BaErCuSe3 (space group Cmcm)
functional: r2SCAN+rVV10
remark: 4f levels left out
band gap pressure coefficient: -24.1 meV/GPa
calculated slope of Eg versus the natural logarithm of volume: 1.32 eV
calculated hydrostatic deformation potential of the lowest direct gap (dE/d ln V): 0.17 eV
bulk modulus: 54.7 GPa

Y5Se2S5 (space group C2/m)
functional: r2SCAN
Vzz(Se): 5.73 ×10²¹ V/m²
(Vxx − Vyy)/Vzz at the Se site: 0.51

Pt2GaBi (space group P21/m)
functional: HSE06
calculated E_gap with SO coupling: 0.00 eV

La2MgGe6 (space group C2/m)
functional: r2SCAN
Drude plasma frequency: 2.08 eV
root-mean-square Fermi velocity: 4.55 ×10⁵ m/s
electrical resistivity times electron MFP: 56.6 ×10⁻¹⁶ Ω m²
smallest intraband plasma frequency: 1.68 eV
maximum plasma frequency: 2.54 eV
ρλ product along the best axis: 40.9 ×10⁻¹⁶ Ω m²

CsNaNbF6 (space group P-31c)
functional: r2SCAN
energy separation between the spin-up and spin-down valence band maxima: 5.46 eV
E_CBM(opposite spin) − E_CBM: 0.45 eV

VCo2Pt6 (space group Fmmm)
functional: r2SCAN
DOS at the Fermi level (SOC included): 0.61 per eV per atom
cohesion energy calculated with SO coupling: 5.30 eV atom⁻¹

SrRhAl6 (space group P4/mmm)
functional: r2SCAN
per-atom electron population of the occupied Rh(4d) states: 8.6
occupied Rh 4d band center relative to the Fermi level: -2.90 eV
per-atom electron population of the occupied Al(3p) states: 2.2
occupied Al 3p band center relative to the Fermi level: -2.97 eV

La2FeNiGe4 (space group Amm2)
functional: r2SCAN
average Bader charge of La: 1.51 e
average Bader charge of Fe: -0.03 e
average Bader charge of Ni: -0.40 e
average Bader charge of Ge: -0.65 e

Na3AlS3 (space group P21/c)
functional: r2SCAN
stiffness coefficient c46: 4.7 GPa

Ca2LaCu2Zn2Si4 (space group Immm)
functional: r2SCAN
formation energy: -0.51 eV atom⁻¹

Zn2NiWO6 (space group P21/c)
functional: r2SCAN+U
Néel temperature: 16 K
T_ord (mean field): 23 K
Weiss temperature: -32 K
magnon bandwidth W: 7.1 meV
speed of the fastest magnons: 4.8 km/s
lowest magnon velocity: 3.2 km/s

Sr2PdAu4Sn3 (space group P-4m2)
functional: r2SCAN
imaginary dielectric function ε2 (interband only) at 3 eV: 6.7
imaginary dielectric function ε2 (interband only) at 5 eV: 6.5

Eu2Mo2O7 (space group R-3m)
functional: r2SCAN+U
shear modulus μ: 87.9 GPa
elastic modulus (E): 227 GPa
transverse contraction ratio: 0.29
crystal density: 7.11 g cm⁻³
bulk modulus: 180 GPa
universal anisotropy factor AU: 0.05

Hf5Sn2 (space group Cmcm), Sn-119 Moessbauer spectrometry
functional: r2SCAN
average isomer shift relative to CaSnO3 or SnO2: 1.57 mm/s

AsF5 (space group I4/m)
functional: HSE06
calculated minimum vertical gap between the valence and conduction bands: 6.95 eV
calculated E_gap with SO coupling: 6.72 eV

Y3Ge4 (space group Cmcm)
functional: r2SCAN
formation energy: -0.87 eV atom⁻¹

Cs4Pd(PO4)2 (space group P-1)
functional: r2SCAN
electron DOS mass mde: 14 m_e
effective density of states at the conduction band edge at 300 K: 1.3e+21 per cm³
energy distance from the lowest conduction band to the next: 1.72 eV
mh* (DOS): 20 m_e
NV (300 K): 2.2e+21 per cm³
energy spacing of the two uppermost valence bands: 0.14 eV

Cs2TaSBr5 (space group I4mm)
functional: r2SCAN+rVV10
energy spacing of the two uppermost valence bands: 0.00 eV

LaY (space group R3m)
functional: r2SCAN
volume: 35.7 Å3/atom

Ba3FeTa2O9 (space group C2/m)
functional: r2SCAN+U
electron effective mass me* along the b direction: 0.80 m_e
electron effective mass at 14° from [101]: 0.85 m_e
effective mass mn* for electrons 21° away from the c axis: 1.3 m_e

BaIr3Ge2 (space group P6/mmm)
functional: r2SCAN
bulk modulus B0: 164 GPa

Al2Si2O5(OH)4 (space group P1)
functional: r2SCAN+rVV10
stiffness coefficient c45: 1.2 GPa
stiffness coefficient c46: -0.7 GPa
stiffness coefficient c56: 1.2 GPa

Ba2ZnBi6 (space group C2/m)
functional: r2SCAN+rVV10
400–700 nm absorption cross section per volume of a sphere in water in the small-particle limit: 17 μm²/μm³
700–1350 nm absorption cross section per volume of a sphere in water in the small-particle limit: 3.9 μm²/μm³

NaSbBr4 (space group C2/c)
functional: HSE06
calculated minimum vertical gap between the valence and conduction bands: 3.42 eV
calculated E_gap with SO coupling: 3.28 eV
calculated spin-orbit-corrected direct band-gap energy: 3.28 eV

AgAsSe (space group Pnma)
functional: HSE06
calculated energy gap: 0.05 eV

CaTiS3 (space group Pnma)
functional: r2SCAN
average Bader charge of Ca: 1.53 e
average Bader charge of Ti: 1.88 e
average Bader charge of S: -1.14 e

Sr3CoRhO6 (space group C2/c)
functional: r2SCAN+U
stiffness coefficient c11: 180 GPa
stiffness coefficient c12: 73.2 GPa
stiffness coefficient c13: 82.5 GPa
stiffness coefficient c22: 206 GPa
stiffness coefficient c23: 69.2 GPa
stiffness coefficient c33: 214 GPa

Pd3ScS4 (space group Pm-3n)
functional: r2SCAN
mean Bader basin volume V_Bader of Pd: 17.6 Å3
mean Bader basin volume V_Bader of Sc: 11.5 Å3
mean Bader basin volume V_Bader of S: 19.8 Å3

NaGaH3BP2O10 (space group C2/c)
functional: r2SCAN+SOC
spin splitting of the valence band: 0.00 meV
k-linear spin-splitting coefficient of the valence band: 0.00 eV Å
conduction-electron spin splitting: 0.00 meV
CB spin-splitting coefficient α: 0.00 eV Å

Zn3TeO6 (space group P21/c)
functional: r2SCAN
per-atom electron population of the occupied O(2p) states: 5.2
O 2p-band center vs. VBM (occupied states): -2.79 eV

Li2SrGeO4 (space group P3121)
functional: r2SCAN
in-plane (ab) electron effective mass: 0.53 m_e
me* along c: 0.54 m_e

Ca3Ge5 (space group P-62m)
functional: r2SCAN
stiffness coefficient c11: 90.1 GPa
stiffness coefficient c12: 22.2 GPa
stiffness coefficient c13: 22.6 GPa
stiffness coefficient c33: 99.3 GPa
stiffness coefficient c44: 33.6 GPa